DFT results

At the r2SCAN level, CsRb₃Br₃I in Amm2 shows a mean distance from Cs to its 6 nearest neighbours of 3.653 Å. At the r2SCAN level, Na₃GaP₂O₈ in C2/m (remark: without LO-TO splitting) shows a highest zone-center phonon of 1187 cm⁻¹. At the SG4 level, Cu₉SnRh₂ in Immm shows a volume of 12.6 Å³ per atom. According to HSE06, ScPt5P in P4/mmm has a calculated band gap of 0.00 eV. At the r2SCAN level, MgLu2HfO6 in R3 shows an electron effective mass of 0.47 electron masses. At the PBEsol level, BaZnOSe in P63mc shows an electron effective mass of 0.19 electron masses. According to r2SCAN, BaLaCuO₄ in I4mm ((001) plane strained biaxially by +1%) (remark: doubtful: two programs disagree under PBEsol) has a longest distance from Cu to its first shell of neighbours of 2.215 Å. At the rVV10 level, V2TiWS8 in Pmm2 shows a density of states within about 0.4 eV of the Fermi level of 0.492 states/eV per atom, a spin polarisation near the Fermi level of 18.47 %, a shear modulus (Hill average) of 26.01 GPa, a Young's modulus (Hill average) of 66.84 GPa, a largest spin moment on one atom of 0.772 μB and a Poisson's ratio (Hill average) of 0.285. According to PET-OMat-S (machine-learned potential), GaAl₃N₂P₂ in P3m1 has a bulk modulus of 104 GPa. According to r²SCAN+SOC, BeZnCd4S6 in Cm has a calculated band gap of 2.16 eV. According to PBEsol, BaMgAlSn2 in I-4m2 has a volume of 27.5 Å³ per atom. At the PBEsol level, ZrNbVW in F4̄3m shows a density of states within about 0.2 eV of the Fermi level of 1.493 states/eV per atom, a mean Fermi velocity of 4.263 10⁵ m/s, a shear modulus (Hill average) of 40.84 GPa, a Young's modulus (Hill average) of 114.1 GPa, an elastic constant C11 of 268.0 GPa and an elastic constant C12 of 142.0 GPa. At the r2SCAN level, BaAs in P6̄2m (at the lattice parameters of BaSb) shows a mean distance to the nearest neighbour of 3.019 Å and a mean distance from the As site to its first shell of neighbours of 2.593 Å. At the PET-OMat-S (machine-learned potential) level, SrZn₂GeSi in I4mm shows a formation energy of -0.34 eV per atom. According to PBEsol, B2CTe in I-42d (remark: doubtful: the gap is so narrow that the bands may be crossed or inverted) has a calculated smallest direct gap of 0.094 eV. According to LDA, ZrSi₂ in Cmmm has a calculated band gap of 0.00 eV. Experimentally, ZrSi2 (phase not stated) has a band gap of 0 eV (metallic, no gap).